Calculated properties

## vacancy-compensated Ba-doped HfO2 (monoclinic, P21/c) with 3.12% Ba on cation sites and 1.56% vacancies on O sites, clamped to the polar phase's (001) plane at +2% biaxial strain, in its own lowest orientation, one quasi-random Hf31BaO63 cell
r2SCAN+rVV10 results
average AIM (Bader) charge of Ba: 1.54 e
average AIM (Bader) charge of Hf: 2.72 e
average AIM (Bader) charge of O: -1.36 e